Simulation summary

r2SCAN meta-GGA run on CuSi2P3 (space group Imm2) finished: theoretical density = 3.30 g cm⁻³, energy above the convex hull of competing phases = -95 meV/atom, cohesion energy = 4.17 eV atom⁻¹